DFT results

Task: estimate the HSE06 result for F on O's site next to F on O's site in alpha-quartz SiO2 (space group P3221) (charge +1, spin 1/2, about C1 symmetry, nucleus: O with 2 Si at 1.59 to 1.63 Å, 1.59 Å from the atom with the most spin, the lower in isotropic coupling's size of 2 such) (remark: this charge is never the stable one).
Answer: spin-up minus spin-down p occupation in the atom's PAW sphere 0.035 electrons

Task: estimate the HSE06 result for an aluminum–oxygen divacancy in θ-alumina (space group #12) (charge -2, spin 1/2, on the Al site with 4 O at a mean 1.77 Å and the O site with 3 Al at a mean 1.83 Å, about Cs symmetry, nucleus: O with 4 Al at 1.80 to 2.06 Å, 1.93 Å from the atom with the most spin, mean of 2 alike).
Answer: spin-up minus spin-down p occupation in the atom's PAW sphere 0.018 electrons

Q: What does HSE06 give for a copper interstitial in monoclinic hafnium oxide (space group #14) (charge +2, spin 1/2, about Ci symmetry, nucleus: O with 1 Cu at 1.90 Å and 3 Hf at 2.14 to 2.20 Å, 1.9 Å from the atom with the most spin, mean of 2 alike)?
A: The spin-up minus spin-down p occupation in the atom's PAW sphere is 0.077 electrons.

Q: What does HSE06 give for platinum replacing silicon in β-silicon nitride (charge +1, spin 1/2, about Cs symmetry, nucleus: N with 2 Si at 1.72 to 1.74 Å and 1 Pt at 1.96 Å, 1.96 Å from the atom with the most spin, mean of 2 alike)?
A: The spin-up minus spin-down p occupation in the atom's PAW sphere is 0.091 electrons.

Task: estimate the HSE06 result for As on O's site in beta-Ga2O3 (space group C2/m) (charge +2, spin 1/2, on the O site with 3 Ga at a mean 1.91 Å, about C1 symmetry, nucleus: O with 3 Ga at 1.86 to 1.96 Å, 2.66 Å from the atom with the most spin) (remark: this charge is never the stable one).
Answer: spin-up minus spin-down p occupation in the atom's PAW sphere 0.058 electrons

Task: estimate the HSE06 result for copper replacing zinc adjacent to nitrogen replacing oxygen in wurtzite zinc oxide (charge +2, spin 1, about Cs symmetry, nucleus: O with 4 Zn at 1.94 to 1.97 Å, 2.89 Å from the atom with the most spin, mean of 2 alike).
Answer: spin-up minus spin-down p occupation in the atom's PAW sphere 0.009 electrons

Q: What does HSE06 give for Al on Zn's site next to N on O's site in InGaZnO4 (space group P2/m) (Ga and Zn ordered in rows, charge +1, spin 1/2, on the O site with 2 Ga and 2 Zn at a mean 2.03 Å, about Cs symmetry, nucleus: O with 2 Ga at 1.92 Å, 1 Zn at 2.03 Å and 1 Al at 2.22 Å, 2.79 Å from the atom with the most spin)?
A: The spin-up minus spin-down p occupation in the atom's PAW sphere is 0.021 electrons.

Task: estimate the HSE06 result for germanium replacing nitrogen in 2H-aluminum nitride (charge 0, spin 1/2, about C1 symmetry, nucleus: N with 4 Al at 1.87 to 1.89 Å, 3.13 Å from the atom with the most spin, mean of 2 alike).
Answer: spin-up minus spin-down p occupation in the atom's PAW sphere 0.019 electrons